First-principles data

TiNbRu₄Al₂ in P4/mmm, Ga on the Al site (site 1 of 2), substituted fraction x = 1/8 / r2SCAN+rVV10 (remark: doubtful: it includes the strain energy of another functional's geometry) / substitution energy: 0.54 eV
CoCu₂Al in P4mm, Au on the Cu site (next to 2 Al, 4 Co and 8 Cu), substituted fraction x = 1/16 / r2SCAN meta-GGA / density of states within about 0.4 eV of the Fermi level: 0.519 states/eV per atom / spin polarisation near the Fermi level: -32.40 % / net spin moment of the cell: 6.687 μB / largest spin moment on one atom: 0.997 μB
dhcp Al / DFT (PBE) / density of states within about 0.4 eV of the Fermi level: 0.395 states/eV per atom
Ag2CuIn in I-4m2, (100) surface, 6.1 Å film / PBE+D3(BJ) (remark: doubtful) / density of states within about 0.2 eV of the Fermi level: 0.318 states/eV per atom